Calculated properties

formula	system	functional	remark	result
a-Ga-Zn-O (cation ratio Ga:Zn = 1:1)	O atom (neighbours Zn at 1.84 Å (which has 4 O), Zn at 1.85 Å (4 O), Zn at 1.94 Å (4 O)), non-defective cell, melt-quench realization 1, spectrum broadened by 1 eV, photon energies calibrated using the experimental ZnO peak	LAK with a full core hole on r2SCAN geometries	not checked against measurements; a learned potential made the glass	O K-edge XANES peak height (absolute cross section, peak 1 of 3) 0.87 Mb; X-ray absorption cross-section σ at the 2nd of 3 O K-edge peaks 0.37 Mb; maximum cross-section of the 3rd of 3 peaks in the O K-edge absorption spectrum 0.40 Mb
amorphous In-Ga-Zn-O (In:Ga:Zn = 5:1:6)	O atom (neighbours Zn at 1.95 Å (which has 4 O), Zn at 2.01 Å (5 O), Zn at 2.04 Å (4 O), Zn at 2.07 Å (4 O)), non-defective cell, melt-quench realization 5, spectrum broadened by 1 eV, photon energies calibrated using the experimental ZnO peak	r2SCAN with a full core hole	not checked against measurements; a learned potential made the glass	O K-edge XANES peak height (absolute cross section, peak 1 of 2) 1.19 Mb; X-ray absorption cross-section σ at the 2nd of 2 O K-edge peaks 0.31 Mb